Simulation summary

At the vdW-DF-cx level, trigonal InBiCl<sub>6</sub> (P312, no. 149) shows a lowest optical phonon at the zone centre (negative if imaginary) of 30.15 cm⁻¹.
At the GGA-PBEsol level, rhombohedral CaZrN<sub>2</sub> (R-3m, no. 166) shows a lowest optical phonon at the zone centre (negative if imaginary) of 145.5 cm⁻¹.
According to HSE, tetragonal Fr<sub>2</sub>ZnF<sub>5</sub> (P4/mmm, no. 123) (uniaxial strain ∥ [110]: +2%, transverse dimensions constant) has a lowest optical phonon at the zone centre (negative if imaginary) of 37.29 cm⁻¹.
According to GGA-PBEsol, monoclinic Li<sub>2</sub>CrOF<sub>5</sub> (Cm, no. 8) has a lowest optical phonon at the zone centre (negative if imaginary) of 96.79 cm⁻¹.
At the r²SCAN level, trigonal ScInWO<sub>6</sub> (P-31c, no. 163) shows a lowest optical phonon at the zone centre (negative if imaginary) of 86.44 cm⁻¹.
According to r²SCAN, tetragonal MgCu<sub>2</sub>GeTe<sub>4</sub> (I-42m, no. 121) has a lowest optical phonon at the zone centre (negative if imaginary) of 49.74 cm⁻¹.
At the r²SCAN level, Li4SrSb2 (R-3m) shows a lowest optical phonon at the zone centre (negative if imaginary) of 66.67 cm⁻¹.
According to MACE-MPA-0 (machine-learned potential), trigonal Ta<sub>5</sub>NbC<sub>3</sub> (P3m1, no. 156) has a lowest optical phonon at the zone centre (negative if imaginary) of 49.83 cm⁻¹.